When Li4ZnP2 in R-3m, no. 166 is calculated with a learned potential, quasi-harmonic to first order, on a structure that the potential relaxed and DFT didn't, the mean linear thermal expansion at 300 K by a learned potential is 26.7 10⁻⁶/K, the mean Grüneisen parameter at 300 K by a learned potential is 1.70, the thermal pressure coefficient at 300 K by a learned potential is 4.16 MPa/K, the thermal expansion along a at 300 K by a learned potential is 27.7 10⁻⁶/K, the thermal expansion along b at 300 K by a learned potential is 27.7 10⁻⁶/K and the thermal expansion along c at 300 K by a learned potential is 24.5 10⁻⁶/K.

We ran the Bethe-Salpeter equation (on r2SCAN's bands) on Cs2KInCl6 in Fm-3m, no. 225 and found that its binding energy of the lowest singlet exciton by the Bethe-Salpeter equation is 1.527 eV, its separation of the first bright exciton from the lowest singlet is 424 meV, its total oscillator strength of the first bright exciton is 1.47 per nm³, its best-polarised oscillator strength of the first bright exciton is 1.5 per nm³ and its height of the lowest singlet exciton above the lowest triplet is 208.9 meV.

When strontium hexaborate in P31, no. 144 is calculated with r2SCAN+rVV10, the volume is 11.8 Å³ per atom.

When AsOBr in P21, no. 4 is calculated with r2SCAN+D4, the volume is 26.9 Å³ per atom.

When Sb2As2Se5I2 in C2, no. 5 is calculated with r2SCAN+rVV10, the energy of formation is -0.23 eV per atom.

We ran r2SCAN+D4 on WMo2S6 in Cm and found that its net moment is 0.00 μB per atom.

We ran r2SCAN+rVV10 on Li2MgZnN2 in R3m, no. 160 and found that its theoretical Kane energy of the transition across the least direct gap is 5.24 eV.

When Li3AuS2 in Ibam, no. 72 is calculated with r²SCAN, the mean electron mass is 0.43 electron masses.

When sodium cuprate(III) in C2/m, no. 12 is calculated with derived from HSE06 and from r2SCAN's bands fitted to HSE06's (with spin-orbit coupling), the theoretical band gap with spin-orbit coupling is 2.58 eV.

We ran HSE06 on LuTiNbO6 in P3 and found that its net moment is 0.00 μB per atom.

When 2H-molybdenum diselenide is calculated with r2SCAN+D4, the mean electron mass is 0.84 electron masses. Measurements on MoSe2 (P63/mmc) find an electron mass of 0.8 m_e (monolayer).

We ran HSE06 on Cs3Sn2Br9 in Pnma, no. 62 and found that its theoretical least direct gap is 0.96 eV.

When Ba2YTiO5(OH) in Cm, no. 8 is calculated with r²SCAN, the electronic permittivity by r2SCAN is 4.31.

We ran time-dependent LDA on Tc4Rh3B2C2 in Fmmm, no. 69 and found that its main peak of electron energy loss by TDDFT is 28.7 eV.

When SnB2O3F2 in P31m, no. 157 is calculated with PBE, the net moment is 0.00 μB per atom.

We ran r2SCAN with independent particles and HSE06's gap, at long wavelengths on Sr3MgTiN4 in Pnna, no. 52 and found that its long-wave birefringence by independent particles is 0.064 and its long-wave refractive index by independent particles is 2.29.